When Ge4Se (space group Cmcm) is calculated with r2SCAN+rVV10, the volume is 23.7 Å³ per atom.